Calculated properties

Q: What does MEAM (force field) give for the (100) face of Fe$_{3}$Co [#51] (4.0 Å slab)?
A: The surface energy is 2.32 J/m^2.

Task: estimate the DFT-PBEsol result for a neutral O vacancy (site 2 of 3) in Ba3TiFe2O9 [P-3m1] (30-atom cell, from the pure elements) (remark: doubtful).
Answer: defect formation enthalpy ΔH$_{f}$ 2.46 eV

Task: estimate the AM05 result for the (100) surface of InPb4Te5 [I4/mmm] (6.8 Å film).
Answer: vacuum work function 4.41 eV

Task: estimate the DFT-PBEsol result for Ti$_{3}$NiSi$_{4}$ [#26].
Answer: density of states N(E) averaged over approximately E$_{F}$ ± 0.4 eV 0.555 states/eV per atom